Simulation summary

ZrTe, neutral zirconium-site vacancy (VZr) in a sheet, 36-atom cell, Zr-rich by r²SCAN (remark: doubtful) -> formation energy 0.9 eV